Computed values

* InTe (space group R3m), -4.5% biaxial strain in the (0001) plane: PET-MAD-S 1.6+D3(BJ) (machine-learned potential) lowest zone-center optical phonon frequency (negative if imaginary) 33.28 cm⁻¹
* ZnSnBi$_{2}$ intermetallic (space group #122): r²SCAN lowest zone-center optical phonon frequency (negative if imaginary) 30.54 cm⁻¹